DFT results

Formula	Symmetry	System	Method	Remark	m<sub>e</sub>* [m_0]	observed
Au2 Bi1 K4 P1	No. 38	uniaxial strain ε = -1% along [100]	LAK	-	0.39	-
C2HCl5	Pnma	+2.4% uniaxial strain along [001]	r2SCAN+D4	-	1.75	-
C<sub>2</sub>H<sub>6</sub>Cl<sub>5</sub>SeTa	No. 36	applied [001]–[100] shear of +1.12%	r2SCAN+D3(BJ)	doubtful: the cell may not be fully relaxed	4.93	-
2H-BaNiO3	P6_3/mmc, no. 194	(0001) in-plane biaxial strain of +2%	r²SCAN	doubtful	1.63	-
MgCdHg4S6	Cm	+1.6% uniaxial strain along [100]	GGA-PBEsol	-	0.05	-
Be2 S3 Te1 Zn2	No. 8	-	GGA-PBEsol	doubtful	0.40	-
Bi3 Se1 Te5 Tl3	No. 8	-	HISS	-	0.13	-
wurtzite MgSe	No. 186	-	TASK	-	0.26	-
Al1 Rb1 S2	No. 71	-	r2SCAN+D3(BJ)	-	0.35	-
Al1 B3 N4	No. 38	-	LDA	doubtful	0.64	-
Mg2 S4 Sn1	No. 227	-	GGA-PBEsol	-	0.10	-
Mo1 O8 W1 Zr1	No. 8	-	GGA-PBEsol	-	0.84	-
Ca3 O6 Sc2	No. 139	-	mBEEF	-	1.66	-
Pb2HgS2Te	Cm	-	r²SCAN	-	0.28	-
O2 Si1	No. 1	-	GGA-PBEsol	doubtful: it relaxed to a cell whose proportions differ from the given one's by over 8%	0.59	O2 Si1 (amorphous): electron mass = 0.5 m_e (film, tunnelling effective mass, thermally grown thin oxide, Fowler-Nordheim tunnelling)
Al6 N5 P1	No. 146	-	r²SCAN	-	0.29	-